Simulation summary

Formula & Theory & Remark & Bond dissociation enthalpy at 298 K [kJ/mol] \\
\hline
gas-phase reaction Hf(OEt)4 → Hf(OEt)3 + OEt & ωB97M(2)//PBE0-D3(BJ) & not checked against measurements & 487.3 \\